A-La2O3, substitutional Ni on the La site, charge -2, spin 1/2, about C1 symmetry, nucleus: Ni with 3 O at 1.94 to 2.10 Å and 2 La at 3.00 to 3.02 Å, part of the defect and with the most spin; DD-PBE0 on HSE06 geometries (remark: not checked against measurements); quadrupole coupling eQVzz/h of ⁶¹Ni: 48.9 MHz